First-principles data

Within rSCAN, TiV2Mo in Fm-3m is found to have an electronic density of states near the Fermi level (within about 0.2 eV) of 1.696 states/eV per atom and a mean Fermi velocity ⟨v$_{F}$⟩ of 3.653 10⁵ m/s. Within GGA-PBEsol, MoPt4 in I4/m is found to have a wavenumber of the lowest-lying optical phonon at the Brillouin zone centre (negative if imaginary) of 118.8 cm⁻¹, a ρ$_{ab}$ (phonon-limited, 300 K) of 23.35 μΩ cm, a phonon contribution to the c-axis resistivity at 300 K of 23.84 μΩ cm, an e-ph coupling constant of 0.301 and a conduction-electron mean free path at 300 K of 5.556 nm. Within vdW-DF3-opt1, LaNi$_{4}$Sn in Cmmm, No. 65 is found to have a calculated energy gap of 0.00 eV. Within r2SCAN+rVV10, IrRh$_{3}$ in I4/mmm, No. 139 is found to have a calculated energy gap of 0.00 eV. InAgSn8 in C222 was studied in MS-B86bl, where its mean atomic volume equals 26.7 Å³ per atom. Within HLE17, BaIrGe in P4/nmm is found to have an electronic density of states near the Fermi level (within about 0.2 eV) of 0.775 states/eV per atom. Ti$_{4}$PtAg in Cmmm, No. 65 was studied in HSE06 hybrid DFT (remark: doubtful: it relaxed to a cell whose proportions differ from the given one's by over 8%; without LO-TO splitting), where its highest phonon wavenumber at q = 0 (without LO–TO splitting) equals 321 cm⁻¹. Sc3ZnS in Pm-3m was studied in HSE06 hybrid DFT, where its incompressibility equals 80 GPa.